Computed values

With DFT (r2SCAN), we obtain for a Zn atom (neighbours O at 1.89, 1.91, 1.99 and 2.14 Å; nearest metal Zn at 2.83 Å; 2.48 Å from the defect) at an O vacancy (charge +2; the missing O was bonded to 1 In and 2 Zn; nearest metals In at 2.2 Å, Zn at 2.4 Å, Zn at 2.5 Å, Ga at 2.7 Å and Ga at 2.8 Å) in amorphous InGaZnO4 (remark: not checked against measurements; a learned potential made the glass; without the cell's charged background, about 0.2 eV higher per unit of positive charge; with the core hole its sign may differ) an initial-state Zn 1s binding-energy shift (relative to its element's mean in the defect-free film) of 0.29 eV and an initial-state Zn 1s binding-energy shift (relative to the same atom without the defect) of 0.70 eV.